gaseous W(CO)5(NH3)⁻, doublet, anion of: amminepentacarbonyltungsten | ωB97X-D3(BJ) | net Hirshfeld charge on the W atom -0.02 e | lowest carbonyl ligand Hirshfeld charge q(CO) -0.22 e | highest sum of the C and O Hirshfeld charges within one carbonyl ligand -0.21 e | Hirshfeld partial charge of the ammonia ligand 0.08 e | spin population (Hirshfeld) of the tungsten atom 0.07 | lowest Hirshfeld spin population among the carbonyl ligands -0.05
the 180° domain wall on (11-20) in wurtzite Al0.917Sc0.083N, the armchair inversion boundary, one random arrangement of 240 sites | r²SCAN on r²SCAN+rVV10 geometries (remark: not checked against measurements) | DW energy 255 mJ/m² | mean domain-wall motion barrier (rigid planar wall, one step) 281 mJ/m²
ZnS (No. 216), glide on (111) with slip vector 1/2[1-10], shuffle-type slip plane | r2SCAN meta-GGA (remark: not checked against measurements) | γ_usf, relaxed parallel as well as perpendicular to the slip plane 854 mJ/m² | position of the unstable stacking fault as a fraction of the slip vector (normal and lateral relaxation) 0.5
free-standing single layer of 1T-ZrSe2 with one Se atom missing | HSE06 hybrid DFT (remark: depends on the cell's size; not checked against measurements) | neutral-state formation energy with the Se chemical potential set to elemental solid Se 2.89 eV | formation energy at q = 0 under zirconium-rich conditions 0.54 eV | formation energy at q = 0 under selenium-rich conditions 2.89 eV
polar orthorhombic (Pca21) ZrO2 with Ge on 6.25% of the cation sites and uncompensated vacancies on 3.12% of the O sites, stress-free, one quasi-random Zr30Ge2O62 cell, uniform polarization reversal with oxygen crossing the cation planes, through Pbcm | HSE06 on r²SCAN+rVV10 geometries (remark: not checked against measurements) | ferroelectric switching energy barrier 151.6 meV per formula unit
*SiH2OC(CF3)(CHC(CF3)(O)) dissociation to *hfac + *SiH2 on Ir(211), hfac: hexafluoroacetylacetonate | r²SCAN+rVV10//rev-vdW-DF2 (remark: not checked against measurements; a pose with a barely broken bond is lower) | energy change of the surface reaction, each species adsorbed on its own 0.00 eV
elementary step *Zn(C2H5) + *H → *Zn + *C2H6 over W(110) | harmonic transition-state theory on optB88-vdW//rev-vdW-DF2 (remark: the same calculation in rev-vdW-DF2 missed its lab check on barriers; a lower path, on which other bonds change too, may exist) | log10 of the forward reaction rate per site in s⁻¹ at unit coverages and 200 °C -2.8 | log10 of the forward reaction rate per site in s⁻¹ at unit coverages and 300 °C -0.1 | log10 of the forward reaction rate per site in s⁻¹ at unit coverages and 400 °C 1.9 | log10 of the reverse rate constant in s⁻¹ at 300 °C, per site at unit coverages 0.4
low-density amorphous InGaZnO4 (5.53 g/cm³), Zn atom (bonded to 4 O; 2.41 Å from the defect) at interstitial H (charge -1; as H on metal; nearest metals In at 2.0 Å, In at 2.0 Å, Zn at 2.4 Å, Zn at 2.9 Å and In at 3.1 Å) | HSE06 on r²SCAN geometries (remark: such values missed their lab check; a learned potential made the glass; usually not the lowest form at this charge) | ⁶⁷Zn quadrupole coupling constant (C_Q) 22.8 MHz
structure with 2 atomic layers of bcc tantalum (110) sandwiched between fcc copper (111) leads, written from the bottom layer up, lattice-matched with 14:10:14 surface cells, strains up to 2.1%, close-packed rows misoriented by 9° at the lower interface and 9° at the upper, upper lead a twin of the lower | r2SCAN meta-GGA (remark: an idealized interface) | net sheet charge density of the lower Cu (Bader partitioning) -3.9 e/nm² | net charge per unit area of the Ta from Bader analysis 7.9 e/nm² | areal Bader charge density of the top Cu -3.9 e/nm²
SiF2I2 adsorbed on Ni/Si-terminated NiSi(111) | rev-vdW-DF2 (remark: this method missed its lab check on binding energies) | free energy of adsorption with harmonic vibrational contributions at 200 °C and 10 Pa 0.75 eV | free energy of adsorption with harmonic vibrational contributions at 300 °C and 10 Pa 1.00 eV | free energy of adsorption with harmonic vibrational contributions at 400 °C and 10 Pa 1.26 eV
polar orthorhombic (Pca21) HfO2 with Ca on 3.12% of the cation sites and compensating vacancies on 1.56% of the O sites, clamped to the polar phase's (001) plane at -1% biaxial strain, in its own lowest orientation, one quasi-random Hf31CaO63 cell | HSE06 on r²SCAN+rVV10 geometries (remark: not checked against measurements) | calculated bandgap (counting any defect levels) 5.23 eV
Ruddlesden-Popper Sr2TiO4 with 1 K_Sr + 1 Ta_Ti in a supercell of 4 formula units, lowest arrangement found, stress-free, space group Pmm2, the ideal Ruddlesden-Popper cell's axes a ≤ b | r²SCAN+rVV10 (remark: not checked against measurements) | cell length a 3.904 Å | unit-cell edge length b 3.904 Å | c-axis length 12.637 Å | formula-unit volume 96.31 Å^3 | average bond angle at anions shared by neighboring octahedra 177.2 degrees | largest departure of a unit-cell angle from 90° 0.1 degrees
bare Co(0001), ordered monolayer of the amine C12H27N (R-NH2 → RNH2*, R = dodecyl) | optB88-vdW on rev-vdW-DF2 geometries (remark: this kind of calculation missed its lab check) | grafting density σ with minimum energy per molecule (σ = 3.81, 4.76 or 5.44) 3.81 molecules/nm²
rock-salt Al0.67Sc0.33N doped with 4.17 at.% B (cation basis), fully relaxed, single Al30Sc16B2N48 SQS | r²SCAN+rVV10 (remark: this method missed its lab check) | total energy relative to the wurtzite structure 112.0 meV per formula unit
zinc-blende SiC, Fe incorporated on the Si sublattice | r2SCAN meta-GGA | QTAIM charge of the Fe atom with the defect in the +2 charge state 1.12 e | QTAIM charge of the Fe atom with the defect in the -1 charge state 1.20 e
hydroxyl-covered monoclinic ZrO2(-111) with a bridging OH density of 4.5 × 10¹⁴ cm⁻², C atom (in C6H17N2OZr; bonded to 3 H and C; one of 2 alike) of the adsorbed product of the step O-Zr(NEtMe)3* + H2O → O-Zr(NEtMe)2(OH)* + HNEtMe (earlier: Zr(NEtMe)4 binds at O-H and loses NEtMe as HNEtMe), θ = 0.75 nm⁻² | HSE06 ΔSCF on r²SCAN+rVV10 geometries (remark: its lab check passed, but had no case like this; the product may have lower forms) | C 1s core-electron binding energy (CEBE) from the adsorbate-free substrate's vacuum level on a scale anchored to one measured line 289.78 eV
SiO2(101) (α-cristobalite, OSiMe3: 2.4 nm⁻², OH: 2.4 nm⁻²), C atom (in C5H8O2; bonded to O and 2 C, and to C of the surface) of reacted acetylacetone (enol) (turned into C6H11O2 (with CH3 from the slab, on Si)), θ = 0.61 nm⁻² | HSE06 ΔSCF on r²SCAN+rVV10 geometries (remark: not checked against measurements; one of several forms of this termination; other products may be lower) | C 1s core-level shift relative to C bonded to O and 2 C in gas-phase Hacac (heavy-atom neighbors at 1.31, 1.38 and 1.49 Å) -1.42 eV
amorphous multicomponent oxide with In, Ga and Zn cations in a mole ratio of 1:4:1, Zn atom (neighbours O at 1.88, 1.99, 2.10, 2.12 and 2.39 Å; H at 1.77 Å; nearest metal Ga at 2.70 Å; 1.77 Å from the defect) at an O vacancy holding two H (charge +1; as two H on metals; the missing O was bonded to 3 Ga and 1 Zn; nearest metals Ga at 1.8 Å, Ga at 2.0 Å, Ga at 2.4 Å, Zn at 2.5 Å and Ga at 3.5 Å) | r2SCAN meta-GGA (remark: a learned potential made the glass; the structure isn't a minimum in HSE06; this form is never the stable one in HSE06) | local s spin magnetization inside the PAW sphere -0.007 electrons | p component of the local spin magnetization in the PAW sphere 0.020 electrons | n_d↑ − n_d↓ in the atom's PAW sphere 0.082 electrons
an N dangling bond (backed by three Ga) near the interface of SiO2 on GaN(1-100), 0.8 Å into the GaN from interface 1, total charge 0, reaction: N• + H2 → N-H + H | HISS (remark: one path at one site in one model; the products have a lower arrangement; not checked against measurements) | relative energy of the final state (zero: separated neutral dangling bond and H2 gas molecule) -0.26 eV
amorphous multicomponent oxide with In, Ga and Zn cations in a mole ratio of 1:1:2, O atom (bonded to 1 In, 1 Ga and 2 Zn at 1.87 to 2.18 Å), no defects, quench #1 | HSE06 on r²SCAN geometries (remark: such values missed their lab check; a learned potential made the glass) | ¹⁷O NMR quadrupolar coupling parameter C_Q -2.96 MHz
the gas-phase ion-pair formation e⁻ + AsO2I → AsO2⁻ + I⁺ + e⁻ | r²SCAN-D4//ωB97X-D3(BJ) (remark: not checked against measurements) | thermodynamic threshold (T = 0 K) 8.64 eV
R3m InGaZnO4 with Al substituted for 6.25% of the Zn atoms (7.7×10²⁰ cm⁻³), gallium and zinc occupying different crystal layers, neutral dopant superlattice, r2SCAN cell parameters of the undoped host, SOC excluded | r2SCAN meta-GGA (remark: not checked against measurements) | zone-folding-corrected Fermi velocity ratio v_F(doped)/v_F(undoped band) 1 | spectral weight of the band crossing E_F after unfolding 99 % | Al-projected weight of the band at E_F 0.2 % | host band weight on the substitution site before doping (at the Fermi surface) 0.5 %
MgH⁻ formation through loss of neutral OH in DEA to gaseous MgH(OH) | PBE0-D3(BJ)//ωB97X-D3(BJ) (remark: not checked against measurements) | thermodynamic threshold (T = 0 K) 3.70 eV
amorphous Si3N4 with 4.3 NH2 and 4.3 NH per nm², RuO4 adsorbed on a full inhibitor layer of 2,2,6,6-tetramethyl-3,5-heptanedione (enol) (bound by Hthd + NH2* → C11H19O2* + NH3; 1.7 per nm²), less one molecule per cell,, 1.16 nm² cell | rev-vdW-DF2//r²SCAN+rVV10 (remark: not checked against measurements; one patch of a glass that a learned potential made; the reference layer relaxed to a lower form; the slab has a lower form) | E_ads of the molecule (negative = bound) -0.67 eV
polar orthorhombic (Pca21) ZrO2 with Sc on 18.8% of the cation sites and compensating vacancies on 4.69% of the O sites, stress-free, one quasi-random Zr26Sc6O61 cell, uniform polarization reversal through the tetragonal structure | HSE06 on r²SCAN+rVV10 geometries (remark: a more distorted form of the stress-free polar phase is lower) | calculated bandgap (at the transition state) 4.87 eV
amorphous multicomponent oxide with In, Ga and Zn cations in a mole ratio of 1:2:1, Ga atom (bonded to 4 O; 2.65 Å from the defect) at interstitial H (charge +1; as a hydroxyl; nearest metals Ga at 2.4 Å, Ga at 2.4 Å, Zn at 2.4 Å, Ga at 2.7 Å and Zn at 2.8 Å) | LAK on r²SCAN geometries (remark: such values missed their lab check; a learned potential made the glass) | ⁷¹Ga quadrupolar coupling constant C_Q 16.2 MHz
one Zn atom on free-standing monolayer 1H-MoS2 with a 21.8° tilt boundary of pentagons and heptagons, with S-S bonds | RPBE on r²SCAN+rVV10 geometries (remark: the same calculation in r2SCAN+rVV10 missed its lab check; the saddle is unconfirmed) | saddle-point energy for passing through, measured from the free-atom limit 0.90 eV | energy difference between the penetration transition state and an adatom on the pristine sheet, positive if the transition state is higher 0.74 eV
clean TiN (100) facet, reaction Ru(tmm)(CO)3 → Ru(tmm)(CO)2* + CO* (Ru(tmm)(CO)3 = tricarbonyl(trimethylenemethane)ruthenium) at a full inhibitor layer of 1,2,4-triazole (bound by triazole → C2H2N3* + ½ H2; 5.6 per nm²), less one molecule per cell,, 1.78 nm² supercell | r²SCAN+rVV10 (remark: an unconfirmed saddle; its electronic state is in doubt) | d_TS(Ru–C), reacting atoms 2.58 Å | d_TS(C–Ti), reacting atoms 3.49 Å
free-standing (110) slab of tetragonal (P42/nmc) HfO2 with 6 cation layers, 4 adsorbed H2O per face per 26 Å² surface unit cell, indices based on a 3.6 × 3.6 × 5.2 Å unit cell | LDA on r²SCAN+rVV10 geometries (remark: the same calculation in r2SCAN+rVV10 missed its lab check; the bare film was held to its symmetry) | adsorption energy per H2O relative to the bare film (negative if favorable) -1.695 eV
sulfur adatom on hydrogen-terminated silicon (100)-(2×1) with one hydrogen atom on each dimer atom, θ = 0.85 nm⁻² | r²SCAN+rVV10 (remark: a bond of the surface opens) | net charge of the adsorbed species by Bader partitioning -1.36 e | adsorption-induced vacuum level shift 0.18 eV | absolute value of the Hirshfeld magnetic moment on the adsorbate 0.00 Bohr magnetons
TaC (No. 225), F bound to the C vacancy, fluorine with 6 Ta and 12 C in its coordination shell | r2SCAN meta-GGA | q_Bader(F) -0.92 e | Bader atomic volume of fluorine 10.0 Å^3
oxygen vacancy defect in a monoclinic-phase ZrO2(010) capacitor with top and bottom TiN(001) electrodes and 5.5 more oxygen atoms per nm², 3-fold Zr-coordinated site in m-ZrO2, 4.6 Å from the electrode's outermost plane at interface 1, 9.2×10¹³ cm⁻² | LAK (remark: one site in one model) | charge state of the defect when the electrode sets the Fermi level 2 e | number of electrons transferred from the defect to the electrode (Bader) 0.91